Simulation summary

Measurements on GeSe (orthorhombic distorted rocksalt, Pnma) find a band gap of 1.1 eV. When GeSe (space group R3m) is calculated with GW (G₀W₀@PBE), the computed E_gap is 0.66 eV.
When Bi substituting for Si (site 2 of 2) in Pd2Si (space group P31m) (1 in 9) is calculated with LDA, the mean density of states in a window of roughly ±0.4 eV centred on EF is 0.194 states/eV per atom.
When TiSiC₂ (space group P3m1) is calculated with PET-OMAD-S+D3(BJ) (machine-learned potential) (remark: without LO-TO splitting), the highest-frequency Γ mode without LO–TO splitting is 839 cm⁻¹.
We ran GGA-PBEsol on a neutral Si-on-N antisite in willemite-II Si3N4 (space group I-43d) (28-atom cell) and found that its net μ_spin per cell is 1 μB and its maximum local spin moment is 0.233 μB.